DFT results

Within DFT-HSE06, C on Si's site near the interface of nitrided SiO2 on 4H-SiC(11-20) (2.3 Å into the 4H-SiC from interface 2, at a site bonded to 3 C + 1 N) (remark: one site in one model; one charge is only metastable; this method missed its lab check) is found to have a transition level above valence band of amorphous SiO2 (0/-1) of 5.88 eV, a transition level below conduction band of amorphous SiO2 (0/-1) of 1.59 eV, a transition level above valence band of 4H-SiC (-1/-2) of 3.34 eV, a transition level below conduction band of 4H-SiC (-1/-2) of -0.20 eV, a transition level above valence band of amorphous SiO2 (-1/-2) of 5.93 eV and a transition level below conduction band of amorphous SiO2 (-1/-2) of 1.54 eV.
Within DFT-HSE06, a Si dangling bond (backed by three Si, a centre of the Pb family) near the interface of SiO₂ layer on Si(111) (model no. 2) (located in Si, interface 2 at a distance of 1.1 Å) (remark: one site in one model; this method failed its lab check) is found to have a transition level above valence band of amorphous SiO2 (0/-1) of 4.59 eV and a transition level below conduction band of amorphous SiO2 (0/-1) of 2.88 eV.